We ran rev-vdW-DF2 on MoOCl4 on the (321) surface of molybdenum (remark: this method missed its lab check on binding energies) and found that its harmonic free energy of adsorption at 10 Pa and 200 °C is -5.48 eV, its harmonic free energy of adsorption at 10 Pa and 300 °C is -5.20 eV and its harmonic free energy of adsorption at 10 Pa and 400 °C is -4.93 eV.
We ran rev-vdW-DF2 on SiClI3 on Si-terminated NiSi2(111) (remark: this method missed its lab check on binding energies) and found that its harmonic free energy of adsorption at 10 Pa and 200 °C is 0.65 eV, its harmonic free energy of adsorption at 10 Pa and 300 °C is 0.92 eV and its harmonic free energy of adsorption at 10 Pa and 400 °C is 1.19 eV.
When BF3 adsorbed on Rh(111) is calculated with rev-vdW-DF2 (remark: this method missed its lab check on binding energies), the harmonic free energy of adsorption at 10 Pa and 200 °C is 0.82 eV, the harmonic free energy of adsorption at 10 Pa and 300 °C is 1.03 eV and the harmonic free energy of adsorption at 10 Pa and 400 °C is 1.22 eV.
We ran r2SCAN+rVV10//rev-vdW-DF2 on Cl(ads) on Co(0001) (remark: the same calculation in rev-vdW-DF2 missed its lab check on binding energies) and found that its harmonic free energy of adsorption at 10 Pa and 200 °C is -3.01 eV, its harmonic free energy of adsorption at 10 Pa and 300 °C is -2.81 eV and its harmonic free energy of adsorption at 10 Pa and 400 °C is -2.60 eV.
We ran optB88-vdW//rev-vdW-DF2 on SiBr4 on Si-terminated Mo5Si3(110) (remark: the same calculation in rev-vdW-DF2 missed its lab check on binding energies) and found that its harmonic free energy of adsorption at 10 Pa and 200 °C is 0.65 eV, its harmonic free energy of adsorption at 10 Pa and 300 °C is 0.90 eV and its harmonic free energy of adsorption at 10 Pa and 400 °C is 1.14 eV.
We ran RPBE//rev-vdW-DF2 on MoOCl2 on Si-terminated h-MoSi2(10-11) (remark: the same calculation in rev-vdW-DF2 missed its lab check on binding energies) and found that its harmonic free energy of adsorption at 10 Pa and 200 °C is -1.16 eV, its harmonic free energy of adsorption at 10 Pa and 300 °C is -0.86 eV and its harmonic free energy of adsorption at 10 Pa and 400 °C is -0.56 eV.
When Al(CH3)2Cl adsorbed on W(110) is calculated with optB88-vdW//rev-vdW-DF2 (remark: the same calculation in rev-vdW-DF2 missed its lab check on binding energies; some starts fell apart, so it may be short-lived), the harmonic free energy of adsorption at 10 Pa and 200 °C is -0.67 eV, the harmonic free energy of adsorption at 10 Pa and 300 °C is -0.39 eV and the harmonic free energy of adsorption at 10 Pa and 400 °C is -0.12 eV.
We ran optB88-vdW//rev-vdW-DF2 on CH3 on the (111) surface of nickel (remark: the same calculation in rev-vdW-DF2 missed its lab check on binding energies) and found that its harmonic free energy of adsorption at 10 Pa and 200 °C is -0.85 eV, its harmonic free energy of adsorption at 10 Pa and 300 °C is -0.61 eV and its harmonic free energy of adsorption at 10 Pa and 400 °C is -0.36 eV.